r2SCAN on rescaled PBEsol geometries gives a suspended (111)-oriented film, 1.13 nm in thickness, of platinum (Pt) in Fm-3m, #225 (5 atomic layers, with 7.5 N atoms/nm² adsorbed in an ordered layer on the top face) (remark: not checked against measurements) an adsorption energy per N atom (against ½ N2, negative if bound, without zero-point energy) of 0.70 eV.